- PtSn2S6 (C2/m): DFT-LDA (remark: doubtful: it includes the strain energy of another functional's geometry) ΔEf -0.56 eV per atom
- Al4PtCo3 (R3): HSE06 hybrid DFT (remark: doubtful) ΔEf -0.65 eV per atom
- Mg4NbSbAs6 (Cm): DFT-LDA (remark: doubtful: it includes the strain energy of another functional's geometry) ΔEf -0.19 eV per atom
- HfBa2OS3 (Immm): GGA-PBEsol ΔEf -2.36 eV per atom
- SnNi2Lu2 (P4/mbm): r2SCAN meta-GGA ΔEf -0.60 eV per atom
- Fe2NbZrP2 (Pmn2_1): r2SCAN meta-GGA ΔEf -0.87 eV per atom
- Pt4PdTe (Cm): PET-OMat-S (machine-learned potential) ΔEf -0.04 eV per atom
- γ-magnesium orthogermanate: DFT-LDA (remark: doubtful: it includes the strain energy of another functional's geometry) ΔEf -2.67 eV per atom
- PdPt5Te6S6 (Cm): DFT-LDA (remark: doubtful: it includes the strain energy of another functional's geometry) ΔEf -0.35 eV per atom
- B4AsP3 (P-43m): GGA-PBEsol ΔEf -0.33 eV per atom
- Sn8PdCuLa4 (Cm): GGA-PBEsol ΔEf -0.73 eV per atom
- AlHf2C MAX phase (P6_3/mmc): HSE06 hybrid DFT (remark: doubtful: it includes the strain energy of another functional's geometry) ΔEf -0.79 eV per atom